Calculated properties

monoclinic Na₂ZnO₂ in P2₁/c, monoclinic, T = 300 K
functional: DFT (r2SCAN)
cutoff frequency for 50% of the phonon heat transport: 58 cm-1
cutoff frequency for 90% of the phonon heat transport: 201 cm-1

monoclinic La₂SiO₅
functional: DFT (r2SCAN)
electron Fröhlich parameter αe: 3.43
electron-polaron binding energy Eb: 214 meV
electron effective mass including polaronic renormalisation: 2.4 m₀
effective LO phonon energy ħω_LO: 59 meV

orthorhombic La₃PSe₆ in Cmc2₁, orthorhombic
functional: r²SCAN+rVV10 and r²SCAN
remark: signs depend on the cell's orientation
piezoelectric modulus e15: -0.03 C/m2
piezoelectric modulus e24: 0.01 C/m2
piezoelectric modulus e31: -0.01 C/m2
piezoelectric modulus e32: -0.08 C/m2
piezoelectric modulus e33: 0.27 C/m2

monoclinic RhBr₃ in C2/m, monoclinic
functional: r²SCAN+rVV10 and r²SCAN
electron Fröhlich parameter αe: 0.375
electron-polaron binding energy Eb: 8.0 meV
electron effective mass including polaronic renormalisation: 1.2 m₀
dimensionless Fröhlich hole–phonon coupling constant: 0.463
E_bind of the hole polaron: 9.6 meV
effective mass of the hole polaron: 1.8 m₀

trigonal BiTeI in P3m1, trigonal
functional: HSE06 + SOC
undoped electrical conductivity over relaxation time along the a axis at 300 K: 0.00055 ×10¹⁸ per Ω m s
undoped electrical conductivity over relaxation time along the a axis at 600 K: 0.082 ×10¹⁸ per Ω m s
undoped electrical conductivity over relaxation time along the a axis at 900 K: 0.57 ×10¹⁸ per Ω m s
undoped conductivity σ along lattice vector c divided by scattering time τ at 300 K: 0.00014 ×10¹⁸ per Ω m s
undoped conductivity σ along lattice vector c divided by scattering time τ at 600 K: 0.020 ×10¹⁸ per Ω m s
undoped conductivity σ along lattice vector c divided by scattering time τ at 900 K: 0.13 ×10¹⁸ per Ω m s

NiNb2O6 in Pbcn
functional: r²SCAN+U
Ni-projected ⟨ωph⟩: 214 cm-1
Nb-projected ⟨ωph⟩: 251 cm-1
O-projected ⟨ωph⟩: 451 cm-1

monoclinic HfTi₂O₆ in C2/m, monoclinic
functional: DFT (r2SCAN)
remark: has imaginary modes
lowest phonon frequency ω_min (imaginary shown as negative): -145 cm-1
highest phonon frequency ω_max: 888 cm-1
zone-center wavenumber νLO of the highest longitudinal mode: 875 cm-1

Mn3Nb6O11 in P-3m1
functional: r²SCAN+U and HSE06
high-frequency dielectric constant ε∞: 6.83
ionic contribution to the dielectric constant: 7.11
index of refraction: 2.61
birefringence magnitude: 0.257
sub-bandgap reflectance: 0.200
electronic dipole polarizability: 38.7 Å³ per formula unit